{"formula": "BiNiO3", "sg": "R3c", "xc": "DFT-r2SCAN", "theoretical density [g/cm³]": 9.19, "decomposition energy (negative if stable) [meV atom⁻¹]": 32, "E_coh [eV atom⁻¹]": 4.24}
{"formula": "γ-InSe", "sg": "R3m", "expt.": "density 5.59 g/cm³ (rhombohedral)", "xc": "rev-vdW-DF2", "theoretical density [g/cm³]": 5.39, "decomposition energy (negative if stable) [meV atom⁻¹]": -22}
{"formula": "Na2Nb3O6", "sg": "P-62m", "xc": "DFT-r2SCAN", "theoretical density [g/cm³]": 5.28, "decomposition energy (negative if stable) [meV atom⁻¹]": 29, "E_coh [eV atom⁻¹]": 6.05, "N(E_F) [per eV per atom]": 0.19}
{"formula": "Ca2LaPd2", "sg": "R-3", "xc": "DFT-r2SCAN", "theoretical density [g/cm³]": 5.30, "decomposition energy (negative if stable) [meV atom⁻¹]": 22, "E_coh [eV atom⁻¹]": 3.90, "N(E_F) [per eV per atom]": 0.66}
{"formula": "NaHgSb", "sg": "P63mc", "xc": "r2SCAN+rVV10", "theoretical density [g/cm³]": 7.46, "E_coh [eV atom⁻¹]": 1.90, "N(E_F) [per eV per atom]": 0.038}
{"formula": "BaSnH", "sg": "P21/m", "xc": "DFT-r2SCAN", "theoretical density [g/cm³]": 5.22, "decomposition energy (negative if stable) [meV atom⁻¹]": 15, "E_coh [eV atom⁻¹]": 3.20}
{"formula": "TiNb3CuGe", "sg": "C2", "xc": "DFT-PBEsol", "theoretical density [g/cm³]": 8.04, "N(E_F) [per eV per atom]": 0.70}
{"formula": "IrZn", "sg": "Pm-3m", "xc": "DFT-r2SCAN", "theoretical density [g/cm³]": 15.81, "decomposition energy (negative if stable) [meV atom⁻¹]": 69, "E_coh [eV atom⁻¹]": 4.47, "N(E_F) [per eV per atom]": 0.79}
{"formula": "Bi2O2S", "sg": "Pnnm", "xc": "DFT-r2SCAN", "theoretical density [g/cm³]": 8.87, "decomposition energy (negative if stable) [meV atom⁻¹]": -29, "E_coh [eV atom⁻¹]": 3.68}
{"formula": "ScAlCO", "sg": "R-3m", "xc": "r2SCAN+rVV10", "theoretical density [g/cm³]": 3.59, "decomposition energy (negative if stable) [meV atom⁻¹]": 15, "E_coh [eV atom⁻¹]": 6.58}
{"formula": "Li11Cu7Sb2", "sg": "P-3m1", "xc": "DFT-r2SCAN", "theoretical density [g/cm³]": 4.12, "decomposition energy (negative if stable) [meV atom⁻¹]": 22, "E_coh [eV atom⁻¹]": 2.78, "N(E_F) [per eV per atom]": 0.19}
{"formula": "NaCu3Se2", "sg": "C2/m", "xc": "DFT-r2SCAN", "theoretical density [g/cm³]": 5.64, "decomposition energy (negative if stable) [meV atom⁻¹]": 30, "E_coh [eV atom⁻¹]": 3.42}
{"formula": "CaPdH2", "sg": "P4/mmm", "xc": "DFT-r2SCAN", "theoretical density [g/cm³]": 5.14, "decomposition energy (negative if stable) [meV atom⁻¹]": 13, "E_coh [eV atom⁻¹]": 3.32, "N(E_F) [per eV per atom]": 0.25}
{"formula": "ordered Ba0.5Ca0.5Si2", "sg": "P-3m1", "xc": "DFT-r2SCAN", "theoretical density [g/cm³]": 3.43, "E_coh [eV atom⁻¹]": 4.21, "N(E_F) [per eV per atom]": 0.203}
{"formula": "Ac2Ge2O7", "sg": "Cmc2_1", "xc": "DFT-r2SCAN", "theoretical density [g/cm³]": 8.15, "decomposition energy (negative if stable) [meV atom⁻¹]": 88, "E_coh [eV atom⁻¹]": 5.88}
{"formula": "MgIn2", "sg": "Cmmm", "xc": "DFT-r2SCAN", "theoretical density [g/cm³]": 5.91, "decomposition energy (negative if stable) [meV atom⁻¹]": 20, "E_coh [eV atom⁻¹]": 2.26, "N(E_F) [per eV per atom]": 0.40}